DFT results

1. pristine Ru(0001), reaction RuO4 → RuO4* (between the inhibitors) at a full inhibitor layer of ethanethiol (bound by EtSH → C2H5S* + ½ H2; 6.3 per nm²), 1.57 nm² slab cell, gas phase at 10 Pa: transition-state theory on r²SCAN+rVV10 (remark: not checked against measurements; each molecule is taken to wait as the bound ion; from a constrained structure, not a true saddle; the adsorbed precursor is ionized, so this holds only at about one per cell; the inhibitors move aside, over an unknown barrier; the top may be a constrained point on the way into the layer; with estimated vibrations) log10 of the prefactor of the reaction from the adsorbed state in s⁻¹ (250 °C) 11.2, log10 of the rate constant of the reaction from the adsorbed state in s⁻¹ (250 °C) 1.8
2. Cl-terminated Si$_{0.5}$Ge$_{0.5}$(100)-(2×1) (one Cl per dimer atom), reaction SiCl4 → SiCl3* + Cl* (opening one of the surface's Si-Ge bonds), simulation cell cross-section 1.22 nm²: rev-vdW-DF2//r²SCAN+rVV10 (remark: r2SCAN+rVV10 missed its lab check on barriers; one random arrangement of the alloy) activation barrier (from the adsorbed state) 2.82 eV, transition-state energy (relative to the separated reactants) 2.56 eV